Calculated properties

r²SCAN gives fluoro-tremolite Ca₂Mg₅Si₈O₂₂F₂ a root-mean-square displacement of Ca along one axis at 298 K of 0.087 angstrom, a root-mean-square displacement of Mg along one axis at 298 K of 0.072 angstrom, a root-mean-square displacement of Si along one axis at 298 K of 0.063 angstrom, a root-mean-square displacement of O along one axis at 298 K of 0.079 angstrom and a root-mean-square displacement of F along one axis at 298 K of 0.084 angstrom. r²SCAN gives Sc₄BCl₆ (space group Pbam, #55) (at 600 K) a third-order force as a percentage of the second-order force for classical thermal displacements of 26, a percentage of the inverse lifetime of heat-carrying phonons due to four-phonon collisions of 11 and a coherence contribution to lattice thermal conductivity in percent of 8. r²SCAN gives BaCaSn (space group Pnma, #62) an ω_max of 178 cm⁻¹, a maximum longitudinal phonon frequency at the Gamma point of 178 cm⁻¹, a DOS-weighted average phonon frequency ωav of 101 cm⁻¹, a TD derived from the average phonon frequency of 194 K, a largest gap in the phonon spectrum of 32 cm⁻¹ and a phonon zero-point energy EZP of 18.8 meV atom⁻¹. HSE06 + SOC gives electrons as charge carriers in CsNb(PO₄)₂ (space group C2/m, #12) a maximum power factor per unit relaxation time (PF/τ) for Seebeck magnitudes ≥ 100 μV/K at 300 K of 10 ×10¹⁰ W/(m K² s). HSE gives SrRhAsO₆ (space group P312, #149) an electronic dielectric constant of 5.14, an index of refraction (n) of 2.27, an optical anisotropy Δn of 0.651, a normal-incidence reflectance below the band gap of 0.151 and a high-frequency polarizability α∞ of 16.4 Å³ per formula unit. r2SCAN and r2SCAN+rVV10 predicts that barium telluride (space group Pm3̄m, #221) has an electronic dielectric constant of 7.12, an ε_ionic of 15.7, an index of refraction (n) of 2.67, an optical anisotropy Δn of 0.000, a normal-incidence reflectance below the band gap of 0.207 and a high-frequency polarizability α∞ of 12.0 Å³ per formula unit. Experiment gives BaTe (Fm-3m) a refractive index of 2.379 (at 656 nm). Experiment gives BaTe (rock-salt, Fm-3m) an electronic permittivity of 5.3. r²SCAN gives Ba₂Zr₇O₁₆ (space group R3̄, #148) (at 600 K) a frequency at 50% cumulative lattice thermal conductivity of 63 cm⁻¹ and a frequency at 90% cumulative lattice thermal conductivity of 179 cm⁻¹. HSE predicts that the Si 2p3/2 core level of 6H-SiC (space group P63mc) has an EB measured from E_VBM of 98.82 eV. r²SCAN gives ErPdTl (space group P6̄2m, #189) an Er c-axis RMS displacement at 298 K of 0.086 angstrom, a r.m.s. amplitude of thermal vibration of Er transverse to the c-axis at T = 298 K of 0.104 angstrom, a Pd c-axis RMS displacement at 298 K of 0.112 angstrom, a r.m.s. amplitude of thermal vibration of Pd transverse to the c-axis at T = 298 K of 0.094 angstrom, a Tl c-axis RMS displacement at 298 K of 0.103 angstrom and a r.m.s. amplitude of thermal vibration of Tl transverse to the c-axis at T = 298 K of 0.091 angstrom. r²SCAN gives BaCu(TeO₃)₂ (space group C2/c, #15) (at 600 K) a phonon thermal conductivity along the a axis of 0.75 W/m·K, a phonon thermal conductivity along b of 1.3 W/m·K and a lattice thermal conductivity along [001] of 1.1 W/m·K. r²SCAN predicts that Nb₂W₃Mo₂ (space group R3̄m, #166) has an electrical resistivity at 300 K of 6 μΩ·cm. r²SCAN predicts that MnP-type palladium monogermanide has an axial thermal expansivity (1/a)(da/dT) at 300 K of 14.8 ppm/K, an axial thermal expansivity (1/b)(db/dT) at 300 K of 0.9 ppm/K and a linear thermal expansion coefficient along the c axis at 300 K of 21.0 ppm/K. r²SCAN predicts that La₂AgInS₅ (space group Cmc2₁, #36) (remark: signs depend on the cell's orientation) has a SHG coefficient d31 of 8.48 pm/V, a SHG coefficient d32 of -3.33 pm/V and a SHG coefficient d33 of -1.07 pm/V. r²SCAN gives Ba7Pt(BO3)6 (space group R-3) (at 600 K) a frequency at 50% cumulative lattice thermal conductivity of 38 cm⁻¹ and a frequency at 90% cumulative lattice thermal conductivity of 108 cm⁻¹. r2SCAN+rVV10 and r2SCAN gives KHg₂(SO₃)Cl₃ (space group Cmc2₁, #36) a wavenumber ν̃ of the most intense IR line of 1117 cm⁻¹, an infrared intensity IIR of the strongest IR-active phonon of 743 km/mol, a summed IR intensity ΣI_IR of 3212 km/mol and a highest LO frequency of the IR-active modes of 1221 cm⁻¹. r2SCAN+rVV10 predicts that KNaTe (space group Pnma, #62) has a r.m.s. amplitude of vibration of tellurium parallel to the a axis at 298 K of 0.133 angstrom, an rms displacement of Te along the b axis at 298 K of 0.125 angstrom and a Te c-axis RMS displacement at 298 K of 0.137 angstrom.